the product complex of the gas-phase ligand exchange ZrCl4 + Zn(C2H5)2 → Zr(C2H5)Cl3 + Zn(C2H5)Cl, singlet by ωB97X-D3(BJ) -> Zn–Cl distance (bond formed in the reaction) 2.30 Å, MBO(Zn–Cl) for the bond formed during the reaction 0.53
gaseous ZnCl2⁻, doublet, anion of: zinc dichloride by ωB97X-D3(BJ) -> Zn–Cl distance (center to ligand) 2.279 Å, Cl–Zn–Cl angle 117 °
gaseous ZnCl(acac)⁻, doublet, anion of: (acetylacetonato)chlorozinc by ωB97X-D3(BJ) -> d(Zn–Cl) 2.194 Å, Zn–O distance (center to ligand) 1.885 Å, chlorine–zinc–oxygen angle 127 °, O–Zn–O angle 107 °
gaseous ZnCl(O2CH) by PBE0-D3(BJ) -> Zn-Cl bond length (central atom to ligand) 2.080 Å, Zn-O bond length (central atom to ligand) 2.017 Å, q(Zn) of the central atom, IAO 1.40 e, central-atom Zn charge from Bader charge analysis 1.23 e
the transition state of the gas-phase ligand exchange SiCl4 + Zn(C2H5)2 → SiCl3CH2CH3 + Zn(C2H5)Cl, singlet path by ωB97X-D3(BJ) -> length of the forming Zn–Cl bond 2.64 Å, Mayer bond order (MBO) of the Zn–Cl bond being formed 0.21
gaseous ZnCl(NHEt) by PBE0-D3(BJ) -> Zn-Cl bond length (central atom to ligand) 2.076 Å, Zn-N bond length (central atom to ligand) 1.794 Å, q(Zn) of the central atom, IAO 1.33 e, central-atom Zn charge from Bader charge analysis 1.08 e
gaseous [ZnCl(OMe)]2 by PBE0-D3(BJ) -> Zn-Cl bond length (central atom to ligand) 2.097 Å, Zn-O bond length (central atom to ligand) 1.919 Å, q(Zn) of the central atom, IAO 1.43 e, central-atom Zn charge from Bader charge analysis 1.24 e, separation of the two central atoms 2.891 Å
gaseous ZnCl(NMe2) by PBE0-D3(BJ) -> Zn-Cl bond length (central atom to ligand) 2.073 Å, Zn-N bond length (central atom to ligand) 1.789 Å, q(Zn) of the central atom, IAO 1.34 e, central-atom Zn charge from Bader charge analysis 1.08 e
gas-phase RhCl(PF3)2···Zn(C2H5)2 adduct formed prior to ligand exchange to Rh(C2H5)(PF3)2 and Zn(C2H5)Cl, spin-zero state by ωB97X-D3(BJ) -> Zn–Cl distance (bond formed in the reaction) 2.61 Å, MBO(Zn–Cl) for the bond formed during the reaction 0.24
the gas-phase abstraction ZnCl2 + H → ZnCl + HCl by ωB97X-D3(BJ) -> Zn–Cl bond distance (reacting bond, first reactant) 2.08 Å, Mayer bond order (MBO) of the reactive Zn–Cl bond in the first reactant 1.10, Hirshfeld atomic charge on zinc in reactant 1 0.56 e
gaseous ZnCl(NMe2)⁻, doublet, anion of: chloro(dimethylamido)zinc by ωB97X-D3(BJ) -> d(Zn–Cl) 2.302 Å, d(Zn–N) 1.914 Å, chlorine–zinc–nitrogen angle 114 °